With GGA-PBEsol, we obtain for a suspended 0.64 nm diameter [110]-oriented nanowire of platinum (Pt) (Fm-3m) (longitudinal transport at 300 K, 6 atoms per period) (remark: not checked against measurements) a Sharvin conductance at a Fermi-level offset of -0.2 eV of 6.88 G₀, a Sharvin conductance at a Fermi-level offset of -0.1 eV of 7.14 G₀, a Sharvin conductance at a Fermi-level offset of +0.1 eV of 6.78 G₀ and a Sharvin conductance at a Fermi-level offset of +0.2 eV of 6.53 G₀.

With PBEsol on rescaled r²SCAN geometries, we obtain for a free-standing 1.84 nm diameter [100] nanowire of RuAl (Pm-3m) (60 atoms per repeat, as Al30Ru30, 300 K, current along the wire) (remark: not checked against measurements; functionals differ widely on its moments; the k-mesh may miscount a channel) a ballistic Landauer conductance of 34.7 G₀, an area-specific ballistic conductance G_bal/A of 1.01 ×10¹⁵ S/m², a ratio of ballistic conductance per cross-sectional area to that of the bulk of 0.791 and a relative conductivity σ/σ_bulk (constant-τ approximation, same τ for both) of 0.598.

Calculations on a free-standing 0.65 nm diameter [111] nanowire of NiAl (Pm-3m) (14 atoms per repeat, as Al7Ni7, 300 K, current along the wire) with RPBE on rescaled r²SCAN geometries (remark: not checked against measurements) yield a Sharvin conductance at a Fermi-level offset of -0.2 eV of 4.99 G₀, a Sharvin conductance at a Fermi-level offset of -0.1 eV of 4.98 G₀, a Sharvin conductance at a Fermi-level offset of +0.1 eV of 5.91 G₀ and a Sharvin conductance at a Fermi-level offset of +0.2 eV of 7.57 G₀.

With PBEsol + non-self-consistent spin-orbit coupling on rescaled r²SCAN geometries, we obtain for a free-standing 1.25 nm diameter [110] nanowire of NbP (I41md) (36 atoms per repeat, as Nb18P18, 300 K, current along the wire) (remark: not checked against measurements; partly reconstructed from the ideal cut; functionals differ widely on its moments; its moments gain little, and may vanish with more k-points; the k-mesh may miscount a channel) a Sharvin conductance at a Fermi-level offset of -0.2 eV of 3.38 G₀, a Sharvin conductance at a Fermi-level offset of -0.1 eV of 2.80 G₀, a Sharvin conductance at a Fermi-level offset of +0.1 eV of 2.54 G₀ and a Sharvin conductance at a Fermi-level offset of +0.2 eV of 3.43 G₀.